Computed values

rVV10 predicts that SnInTe₃ [P-31m] has an elastic stiffness c33 of 29.15 GPa, an elastic stiffness c44 of 4.59 GPa, a highest phonon frequency at q = 0 for the cell used in the calculation of 186.5 cm⁻¹ and a Poisson's ratio from the Hill-averaged bulk and shear moduli of 0.329.
PBEsol predicts that InTi₂YC [P4/mmm] has an elastic stiffness c33 of 260.6 GPa, an elastic stiffness c44 of 64.42 GPa, an unscreened plasma energy averaged over polarisation directions of 3.030 eV, an in-plane Drude plasma frequency of 2.955 eV, a Drude plasma frequency for light polarized along c of 3.175 eV and a direction-averaged ρλ of 15.79 10⁻¹⁶ Ω m².